{"formula": "a-InGaO_x (In:Ga = 1:1)", "xc": "HISS", "remark": "a learned potential made the glass; larger cells give narrower gaps", "calculated gap with tail states [eV]": 3.63}
{"formula": "3C-SiC", "sg": "F-43m", "case": "interstitial Mg, charge +2, no free-carrier scattering, 1e20 defects/cm³", "xc": "HSE06 (partly with r²SCAN force constants) + T-matrix and Boltzmann transport", "remark": "the same calculation in r2SCAN missed its lab check on dopants that give free carriers; the defect's scattering is probably a little low; may not be converged in the phonon mesh", "reduction of the lattice thermal conductivity at 300 K [%]": 46, "added thermal resistivity at 300 K [m K/kW]": 1.6}
{"formula": "a parallel bilayer of PtSe2 on ZrS2 in AbC CaB stacking", "case": "sites lettered from the bottom, anions in capitals, strained to a common lattice", "xc": "HSE06-D3(BJ) on r²SCAN+rVV10 geometries", "remark": "not checked against measurements; sensitive to the layer spacing, which this method didn't relax", "energy relative to AbC AbC stacking [meV per unit cell]": 147.35}
{"formula": "gallium(III) phosphide", "sg": "F-43m, #216", "case": "perfect a/2⟨110⟩ edge dislocation with a ⟨110⟩ line on {001}, Burgers vector 1/2⟨110⟩, line along ⟨110⟩, glide plane (001), core structure: 5/7 ring, dipole array with cores 19 Å apart", "xc": "DFT-r2SCAN", "remark": "not checked against measurements; the crystal between the cell's cores is strongly sheared", "smallest bond angle (at the Ga core) [degrees]": 99, "largest bond angle (at the Ga core) [degrees]": 133, "lowest change in an atom's Voronoi volume from the bulk (at the Ga core) [%]": -10.6, "highest change in an atom's Voronoi volume from the bulk (at the Ga core) [%]": 24.3}
{"formula": "transition state of the gas-phase oxidative addition MoCp(CO)(NO) + H2 → MoH2Cp(CO)(NO)", "case": "quintet path, step 1 of 2", "xc": "ωB97X-D3(BJ)", "magnitude of the imaginary frequency [cm-1]": 246, "total Hirshfeld charge on the first reactant's atoms [e]": -0.04, "net spin population on the first reactant's atoms": 3.93}
{"formula": "gas-phase negative ion formation via e⁻ + ReOF4 → ReOF3⁻ + F", "xc": "PBE0-D3(BJ)//ωB97X-D3(BJ)", "remark": "not checked against measurements", "thermochemical threshold energy at 0 K [eV]": 1.83}
{"formula": "the gas-phase dissociative ionization e⁻ + IrH(chd) → IrH⁺ + chd + 2 e⁻", "case": "chd: 1,3-cyclohexadiene", "xc": "B2GP-PLYP-D3(BJ)//ωB97X-D3(BJ)", "remark": "not checked against measurements", "thermochemical threshold energy at 0 K [eV]": 12.18}
{"formula": "*AlH(CH3)2Br → *Al(CH3)2Br + *H on Al3Ta(110) (Al-terminated)", "xc": "harmonic transition-state theory on RPBE//rev-vdW-DF2", "log10 of the forward rate constant in s⁻¹ (200 °C)": 4.6, "log10 of the forward rate constant in s⁻¹ (300 °C)": 5.8, "log10 of the forward rate constant in s⁻¹ (400 °C)": 6.7, "log10 of the backward rate constant in s⁻¹ (300 °C, per site at unit coverages)": 8.9}
{"formula": "α-gallium(III) nitride", "case": "N-N pair (N_i–N_i), in its lowest form at each charge", "xc": "DFT-HSE06", "remark": "not checked against measurements", "change in formation energy at a hydrostatic volume change of -1.5% (charge +1, Fermi level at the valence band top) [meV]": 369, "change in formation energy at a hydrostatic volume change of +1.5% (charge +1, Fermi level at the valence band top) [meV]": -357, "change in formation energy at -2% biaxial strain in the (001) plane (charge +1, Fermi level at the valence band top) [meV]": 1212, "change in formation energy at +2% biaxial strain in the (001) plane (charge +1, Fermi level at the valence band top) [meV]": -1010, "change in formation energy at -1% strain under uniaxial stress along [100] in the most favourable orientation (charge +1, Fermi level at the valence band top) [meV]": 76, "change in formation energy at +1% strain under uniaxial stress along [100] in the most favourable orientation (charge +1, Fermi level at the valence band top) [meV]": -245}
{"formula": "free pair of neutral calcium and tantalum atoms", "case": "lowest electronic state found, relative to the separate atoms", "xc": "scalar-relativistic PBE0", "remark": "not checked against measurements", "interaction energy (0.3 Å apart) [eV]": 8330.7, "interaction energy (0.35 Å apart) [eV]": 5555.7, "interaction energy (0.4 Å apart) [eV]": 3812.9, "interaction energy (0.45 Å apart) [eV]": 2663.5, "interaction energy (0.5 Å apart) [eV]": 1904.8, "interaction energy (0.6 Å apart) [eV]": 1046.5}
{"formula": "O2* dissociation to 2 O* on C2H5/Ru(0001) at a coverage of 2.9 C2H5/nm²", "case": "1.02 nm² cell", "xc": "harmonic transition-state theory on optB88-vdW//rev-vdW-DF2", "remark": "the same calculation in rev-vdW-DF2 missed its lab check on clean surfaces' barriers; the layer rearranges into a higher form than its reference, and a lower one may exist; the search may have missed a lower arrangement of the layer; any barrier to entering the layer is left out; no saddle, as the path falls straight to the products", "log10 of the reaction probability per collision from the gas (300 °C, if the layer doesn't block it)": 0.0}
{"formula": "AbA AbA-stacked WS2 bilayer at 0° twist", "case": "under a vertical pressure of 0.5 GPa, sites lettered from the bottom, anions in capitals", "xc": "r²SCAN+rVV10", "remark": "not checked against measurements", "energy (enthalpy) relative to AbA BcB stacking [meV per unit cell]": 81.31, "interlayer spacing between the facing atomic planes [Å]": 3.634}
{"formula": "the fcc Cu(111) / 2 atomic planes of hcp Ru(0001) / fcc Cu(111) junction", "case": "listed from the bottom up, coherent, strained by up to 6.5%, close-packed rows parallel, the two leads aligned", "xc": "DFT-r2SCAN", "remark": "an idealized interface; a layer is distorted or partly rebuilt", "net Bader charge per area of the lower Cu [e/nm²]": 0.4, "net Bader charge per area of the Ru [e/nm²]": -0.7, "net Bader charge per area of the upper Cu [e/nm²]": 0.4}
{"formula": "interstitial O at the asymmetric 52.2° grain boundary (3 -4 0)/(2 -11 10) (Σ75) in fcc Ir", "case": "site ranked 3 of 132 from the most stable by a learned potential, 0.9 solute atoms per nm²", "xc": "RPBE", "remark": "not checked against measurements", "segregation energy from its most stable site in bulk Ir (negative if bound) [eV]": -1.53}
{"formula": "amorphous InGaZnO4 quenched at 270 K/ps", "case": "O atom (bonded to 1 In, 1 Ga and 2 Zn at 1.91 to 2.23 Å), defect-free, quenched sample 4", "xc": "HSE06 on r²SCAN geometries", "remark": "such values missed their lab check; a learned potential made the glass", "quadrupole coupling C_Q of ¹⁷O [MHz]": -1.76}
{"formula": "(101)-oriented alpha-cristobalite SiO2 with 4.9 Q3 Si-OH surface sites per nm²", "case": "band of the Si-O stretch of OH bonded to Hf and Si (mixed with the motion of the slab's own bonds; one mode per cell) at the reacting site before the step O-HfCl3* + NH3 → O-HfCl2(NH2)* + HCl (earlier: HfCl4 binds at O-H and loses Cl as HCl), 1.6 nm² cell", "xc": "r²SCAN+rVV10", "remark": "such values missed their lab check in r2SCAN+rVV10; less sure, as it couples to atoms that were held", "harmonic wavenumber [cm-1]": 830, "harmonic wavenumber with D in place of H [cm-1]": 808}
{"formula": "O-deficient orthorhombic Pca2_1 ZrO2 with uncompensated vacancies on 3.12% of the O sites", "case": "(001) film at +2% biaxial strain, Zr32O62 cell", "xc": "r²SCAN+rVV10", "mean Bader charge of Zr [e]": 2.61, "mean Bader charge of O [e]": -1.35}
{"formula": "a-Ga-Zn-O (cation ratio Ga:Zn = 2:1)", "case": "Ga atom (bonded to 4 O at 1.83 to 1.90 Å) (the 2nd highest in coupling of 3 such), defect-free, quenched sample 1", "xc": "LAK on r²SCAN geometries", "remark": "such values missed their lab check; a learned potential made the glass; the sign means little, as η is near 1", "quadrupole coupling C_Q of ⁷¹Ga [MHz]": -10.7}
{"formula": "SiH2Cl2 adsorbate on (021)-oriented C49 TiSi2 terminated by its Si plane (lattice constants a < c < b)", "xc": "detailed balance with unit sticking on optB88-vdW//rev-vdW-DF2", "remark": "the same calculation in rev-vdW-DF2 missed its lab check on binding energies; some starts fell apart, so it may be short-lived", "log10 of the desorption rate constant in s⁻¹ (200 °C)": 11.8, "log10 of the desorption rate constant in s⁻¹ (300 °C)": 12.4, "log10 of the desorption rate constant in s⁻¹ (400 °C)": 12.7}
{"formula": "the aqueous conversion of [Zn(SO4)(OH)(H2O)4]⁻ (octahedral, singlet, ligand bound by 1 sulfuryl O) to [Zn(SO4)(OH)(H2O)3]⁻ (trigonal bipyramidal, singlet, ligand bound by 1 sulfuryl O)", "case": "balanced by liquid water; ligand, in any protonation state: sulfate", "xc": "PBE0-D3(BJ)/SMD//B3LYP-D4 with no outer waters", "remark": "not checked against measurements", "standard Gibbs energy change at 25 °C [kJ/mol]": -13.8}
{"formula": "gaseous AlF2Cl⁻", "case": "doublet, anion of: chlorodifluoroaluminium", "xc": "ωB97X-D3(BJ)", "harmonic wavenumber (mode 1 of 6 in ascending order) [cm-1]": 165, "harmonic wavenumber (mode 2 of 6 in ascending order) [cm-1]": 203, "harmonic wavenumber (mode 3 of 6 in ascending order) [cm-1]": 279, "harmonic wavenumber (mode 4 of 6 in ascending order) [cm-1]": 413, "harmonic wavenumber (mode 5 of 6 in ascending order) [cm-1]": 678, "harmonic wavenumber (mode 6 of 6 in ascending order) [cm-1]": 755}
{"formula": "adsorbate-free Cu (111) facet", "case": "C atom (in CH3O; bonded to 3 H and O) of reacted Ge(OMe)4 (split into C3H9GeO3 (on Cu) and CH3O (on Cu)), coverage 1.14 per nm²", "xc": "r²SCAN+rVV10", "remark": "other products may be lower", "bond length C-H [Å]": 1.09, "bond length C-O [Å]": 1.42, "height above the adsorbate-free surface's top heavy atom [Å]": 2.7}
{"formula": "gas-phase dissociation mmp⁺ (rearranged) → CH3OCH2C(O)CH3⁺ + CH3", "case": "parent molecule: 1-methoxy-2-methyl-2-propoxyl radical", "xc": "ωB97M-V//ωB97X-D3(BJ)", "remark": "not checked against measurements", "dissociation energy at 0 K [eV]": 3.72}
{"formula": "interstitial O at the coincidence interface of Al3Sc(111) with Si-terminated 3C-SiC(111)", "case": "one solute atom per 1.16 nm², matched at 4:13 surface cells, rotated by 13.9°, SiC strained by 4.1% and 4.1%", "xc": "DFT-r2SCAN", "remark": "not checked against measurements; an idealized interface, with no sites tried inside the SiC; the conductor would break within itself first; includes a transfer of charge that parted faces wouldn't have", "free-surface segregation energy from an interstitial site in bulk Al3Sc (negative if bound) (solute on the SiC fracture surface) [eV]": -0.48}
{"formula": "bare W(110)", "case": "reaction MoF6 → MoF5* + F* at a full inhibitor layer of acetylacetone (enol) (bound by Hacac → C5H7O2* + ½ H2; 2.7 per nm²), less one molecule per cell,, 1.48 nm² cell", "xc": "rev-vdW-DF2//r²SCAN+rVV10", "remark": "not checked against measurements; from a constrained structure, not a true saddle", "transition-state energy (relative to the separated reactants) [eV]": -3.63, "shift of the transition-state energy by the inhibitor (inhibited less uninhibited surface, each at its best site) [eV]": -1.02}
{"formula": "amorphous 3:1:1 indium-gallium-zinc oxide", "case": "O atom (bonded to 2 In and 2 Zn; 2.86 Å from the defect) at an O vacancy holding one H (charge -1; as H on metal; the missing O was bonded to 2 In and 1 Zn; nearest metals In at 1.6 Å, In at 2.1 Å, In at 2.2 Å, Zn at 2.6 Å and Zn at 3.1 Å)", "xc": "DFT-r2SCAN", "remark": "not checked against measurements; a learned potential made the glass; it may ionize in a larger cell; metals trap two of the electrons, and in HSE06 such forms are almost never as stable as charge +1; without the cell's charged background, about 0.2 eV higher per unit of positive charge; with the core hole its sign may differ", "initial-state O 1s binding-energy shift (relative to its element's mean in the defect-free film) [eV]": 0.63, "initial-state O 1s binding-energy shift (relative to the same atom without the defect) [eV]": 0.10}
{"formula": "oxidative attack of H2O2 together with HCl on the Si–Si bond of the silicon model cluster SiH2(SiH3)-SiH3 in water", "case": "3 further explicit waters, etchant at 1 mol/L, its parts already together, one-step oxidation", "xc": "LC-ωPBE-D3(BJ)/SMD//B3LYP-D4", "remark": "this method missed its lab check", "Gibbs energy of the reactant complex relative to the separated reactants (25 °C) [kJ/mol]": 27.9, "Gibbs energy of the transition state relative to the separated reactants (2 Si-O bonds form, Si-Si breaks, O-O breaks and H transfer, 25 °C) [kJ/mol]": 165.1, "Gibbs energy of the product complex relative to the separated reactants (25 °C) [kJ/mol]": -461.9}
{"formula": "strontium-doped tetragonal ZrO2 (space group P42/nmc) with Sr on 6.25% of its cation sites and compensating vacancies on 3.12% of its O sites", "case": "clamped to the polar phase's (111) plane at +2% biaxial strain, in its own lowest orientation, one quasi-random Zr30Sr2O62 cell", "xc": "r²SCAN+rVV10", "remark": "the tetragonal cell is distorted, and is tetragonal only on average", "mean Born effective charge of Sr [e]": 2.56, "mean Born effective charge of Zr [e]": 5.34, "mean Born effective charge of O [e]": -2.66}
{"formula": "SiF4 adsorbate on a bare silicon (100) substrate, p(2×2) buckled-dimer surface", "case": "coverage 0.85 per nm², intact", "xc": "r²SCAN+rVV10", "remark": "this method missed its lab check; at best metastable, as a reacted form is lower in r2SCAN+rVV10", "adsorption energy (negative if bound) [eV]": -0.32}
{"formula": "Nb-site W at the (11-20) 180° domain boundary in R3c LiNbO3", "case": "the Y wall, charge +1, defect at (0, 0, 0) of the non-polar parent's rhombohedral cell, one defect per 82 Å² of wall", "xc": "r²SCAN+rVV10", "shortest bond of W (at its best place at the wall) [Å]": 1.82, "Bader charge of W (at its best place at the wall) [e]": 3.16, "shortest bond of W (in its preferred domain) [Å]": 1.82, "Bader charge of W (in its preferred domain) [e]": 3.15}
{"formula": "amorphous In-Ga-Zn oxide (In:Ga:Zn = 3:2:1)", "case": "Ga atom (bonded to 5 O; 3.97 Å from the defect) at an O vacancy holding two H (charge 0; as two H on metals; the missing O was bonded to 2 In and 1 Zn; nearest metals In at 2.0 Å, Zn at 2.3 Å, In at 2.4 Å, Ga at 2.8 Å and Ga at 3.4 Å)", "xc": "DFT-r2SCAN", "remark": "not checked against measurements; a learned potential made the glass; with the core hole its sign may differ", "initial-state Ga 1s binding-energy shift (relative to its element's mean in the defect-free film) [eV]": 0.39, "initial-state Ga 1s binding-energy shift (relative to the same atom without the defect) [eV]": 0.09}
{"formula": "free pair of neutral scandium and platinum atoms", "case": "lowest electronic state found, head-on collision, by centre-of-mass energy", "xc": "scalar-relativistic Hartree-Fock", "remark": "not checked against measurements", "distance of closest approach (at 300 eV) [Å]": 0.856, "distance of closest approach (at 1000 eV) [Å]": 0.633, "distance of closest approach (at 3000 eV) [Å]": 0.450}